DFT results

Rh2TlAl (space group P4/mmm) by r2SCAN => volume per atom 15.5 Å³ per atom
orthorhombic BiCdO2Br (space group Amm2) by r2SCAN+D4 => volume per atom 20.0 Å³ per atom
Mg3Sc6Zr2Te14Se2 (space group R3m) by r2SCAN => volume per atom 31.3 Å³ per atom
monoclinic Mg7Ti10N18 (space group C2) by r2SCAN => volume per atom 10.0 Å³ per atom
rhombohedral K2Ba7Al12O24Te (space group R3m) by r2SCAN => volume per atom 19.4 Å³ per atom
monoclinic Ag2In2TeS3 (space group C2) by HSE06+D3 => volume per atom 25.6 Å³ per atom
Ti2Nb4N3Cl5F (space group P-1) by r2SCAN+D4 => volume per atom 16.3 Å³ per atom
NaLiO (space group P63/mmc) by r2SCAN => volume per atom 10.3 Å³ per atom